Computed values

formula, symmetry, case, method, remark, surface formation energy [J/m²]
copper indium telluride(1 0 0), Pmn21, slab thickness = 4.4 Å, HISS+SOC, doubtful: it includes the strain energy of another functional's geometry, 0.24
LaPt2Ge, Cmcm, "(001) surface, 12.5 Å film", SCAN+rVV10, doubtful: it includes the strain energy of another functional's geometry, 1.28
Zn3SSeTe(1 0 0), Imm2, slab thickness = 8.1 Å, PET-OMAD-S (machine-learned potential), -, 0.35
LaPdSn2, Cmcm, "(100) surface, 9.0 Å film", HISS, doubtful: it includes the strain energy of another functional's geometry, 1.03
Zr4FeAg(1 0 1), P4/mcc, slab thickness = 8.4 Å, HSE06, doubtful: it includes the strain energy of another functional's geometry, 1.67
niobium diarsenide(1 0 0), C2/m, slab thickness = 12.2 Å, PBEsol, -, 1.67
Mn2Co4Ga2C(1 0 1), I4/mmm, slab thickness = 4.2 Å, HSE06, doubtful: it includes the strain energy of another functional's geometry, 1.34
Sr2AgBi(1 1 0), Fm-3m, slab thickness = 8.4 Å, r²SCAN, -, 0.54